Calculated properties

* the gas-phase reaction SbCl3(NMe3) → SbCl3 + NMe3: ωB97M-V//PBE0-D3(BJ) (remark: not checked against measurements) bond dissociation enthalpy at 298 K 59.3 kJ/mol, Gibbs energy of reaction at 298 K and 1 bar 13 kJ/mol, Gibbs energy of reaction at 500 K and 1 bar -21 kJ/mol, Gibbs energy of reaction at 700 K and 1 bar -54 kJ/mol
* gas-phase reaction InCl3 → InCl2 + Cl: PBE0-D3(BJ) (remark: not checked against measurements) bond dissociation enthalpy at 298 K 352.0 kJ/mol, reaction entropy at 298 K and 1 bar 141 J/(mol K)
* the gas-phase reaction SbFCl2 → SbCl2 + F: ωB97M(2)//PBE0-D3(BJ) bond dissociation enthalpy at 298 K 452.7 kJ/mol
* gas-phase reaction Ag(NH2) → Ag + NH2: PBE0-D3(BJ) (remark: not checked against measurements) bond dissociation enthalpy at 298 K 170.3 kJ/mol, reaction entropy at 298 K and 1 bar 108 J/(mol K)
* gas-phase reaction Ti(C5Me5)Et3 → Ti(C5Me5)Et2 + Et: ωB97M(2)//PBE0-D3(BJ) bond dissociation enthalpy at 298 K 217.6 kJ/mol
* gas-phase reaction ZnH → Zn + H: PBE0-D3(BJ) bond dissociation enthalpy at 298 K 93.3 kJ/mol, reaction entropy at 298 K and 1 bar 72 J/(mol K)
* gas-phase reaction GaMe2Et → GaMe2 + Et: ωB97M-V//PBE0-D3(BJ) (remark: not checked against measurements) bond dissociation enthalpy at 298 K 294.9 kJ/mol, Gibbs energy of reaction at 298 K and 1 bar 242 kJ/mol, Gibbs energy of reaction at 500 K and 1 bar 205 kJ/mol, Gibbs energy of reaction at 700 K and 1 bar 169 kJ/mol
* gas-phase reaction InCl3(PMe3) → InCl3 + PMe3: ωB97M(2)//PBE0-D3(BJ) (remark: this method missed its lab check) bond dissociation enthalpy at 298 K 142.4 kJ/mol
* gas-phase reaction AlMe2Cl(py) → AlMe2Cl + pyridine, py: pyridine: ωB97M-V//PBE0-D3(BJ) (remark: this method missed its lab check) bond dissociation enthalpy at 298 K 124.8 kJ/mol, Gibbs energy of reaction at 298 K and 1 bar 74 kJ/mol, Gibbs energy of reaction at 500 K and 1 bar 39 kJ/mol, Gibbs energy of reaction at 700 K and 1 bar 5 kJ/mol
* the gas-phase reaction Co(CO)2(NO)(NCMe) → Co(CO)2(NO) + MeCN, NCMe: acetonitrile: PBE0-D3(BJ) (remark: this method missed its lab check) bond dissociation enthalpy at 298 K 93.8 kJ/mol, reaction entropy at 298 K and 1 bar 146 J/(mol K)
* gas-phase reaction IrCp(CO)(PEt3) → IrCp(CO) + PEt3: CCSD(T)//PBE0-D3(BJ) (remark: not checked against measurements; a ground state's spin is unsure) bond dissociation enthalpy at 298 K 322.8 kJ/mol
* the gas-phase reaction Ta(NMe2)4 → Ta(NMe2)3 + NMe2: ωB97M-V//PBE0-D3(BJ) (remark: not checked against measurements) bond dissociation enthalpy at 298 K 347.5 kJ/mol, Gibbs energy of reaction at 298 K and 1 bar 294 kJ/mol, Gibbs energy of reaction at 500 K and 1 bar 256 kJ/mol, Gibbs energy of reaction at 700 K and 1 bar 220 kJ/mol